Computed values

amorphous SiO2 slab bearing 4.1 OH per square nanometer of surface, loss peak (mostly the O-H stretch of OH bonded to Si; the lower in wavenumber of 2 such) in the infrared difference spectrum (after less before, reacting groups only, field normal to the surface, 20 cm-1 line width) of the step O-H* + SiCl4 → O-SiCl3* + HCl, 1.5 nm² surface cell by r2SCAN+rVV10 (remark: such values missed their lab check in r2SCAN+rVV10; one small patch, and a learned potential made the glass; the product may have lower forms) → harm. freq. 3832 cm⁻¹
otherwise hydrogen-saturated 2×1 silicon (001) surface, band of the scissor of NH2 bonded to Ge (one mode per cell) at the reacting site after the step NH3(g) → NH2* + H* (at the two atoms of one dimer (bare Ge and bare Ge)), 2.4 nm² surface cell by r2SCAN+rVV10 (remark: the product may have lower forms) → harm. freq. 1549 cm⁻¹, harmonic frequency with H replaced by D 1143 cm⁻¹